We ran HSE on AlSiCN (P3m1) and found that its calculated smallest direct gap is 5.41 eV, its mass density is 3.25 g/cc and its energy relative to competing phases is 35 meV atom⁻¹.